DFT results

With DFT (PBEsol), we obtain for a (010) slab of CoNi2Ru3 (Cm, No. 8) (d_slab = 6.5 Å) a density of electronic states g(E) within roughly 0.2 eV on either side of the Fermi level of 1.512 states/eV per atom, a degree of spin polarisation around E_F of -9.30 % and a largest single-site spin moment (m_max) of 1.651 μB.
With r2SCAN meta-GGA, we obtain for a thin (110)-oriented layer of AuBiPd2 (approx. thickness 9 Å, Pt instead of the outermost Au) (remark: doubtful) a density of electronic states g(E) within roughly 0.2 eV on either side of the Fermi level of 0.438 states/eV per atom.
With DFT (PBEsol), we obtain for PdNi7 (R-3m) a density of electronic states g(E) within roughly 0.2 eV on either side of the Fermi level of 1.659 states/eV per atom, a degree of spin polarisation around E_F of -78.27 % and a largest single-site spin moment (m_max) of 0.706 μB.
Calculations on CoNiSn4 (R-3m) with r2SCAN meta-GGA yield a density of electronic states g(E) within roughly 0.2 eV on either side of the Fermi level of 0.338 states/eV per atom.
With r²SCAN+SOC, we obtain for a (001) slab of ordered Ba0.75Sr0.25 (Cmcm, No. 63) (d_slab = 3.4 Å) a density of electronic states g(E) within roughly 0.2 eV on either side of the Fermi level of 2.663 states/eV per atom.
With r2SCAN meta-GGA, we obtain for Zr2Ti2BiSb (I4mm) a density of electronic states g(E) within roughly 0.2 eV on either side of the Fermi level of 0.622 states/eV per atom.
Calculations on a (100) slab of In5Sr (Cmmm, No. 65) (d_slab = 4.7 Å) with HSE06 hybrid DFT (remark: doubtful) yield a density of electronic states g(E) within roughly 0.2 eV on either side of the Fermi level of 0.511 states/eV per atom.
Calculations on a thin (010)-oriented layer of Al3CuRu2 (≈12-Å-thick layer, film plane {110} in the underlying cubic frame) with DFT (PBEsol) yield a density of electronic states g(E) within roughly 0.2 eV on either side of the Fermi level of 0.357 states/eV per atom.